NbAs in I4$_{1}$md, tetragonal, free-standing (100) slab, 0.69 nm thick,, 4 atomic layers, with 2.4 F atoms/nm² adsorbed in an ordered layer on the top face by r2SCAN => adsorbate height h_F measured from the film's topmost atom 1.00 Å, shortest F–Nb adsorbate–substrate distance 2.29 Å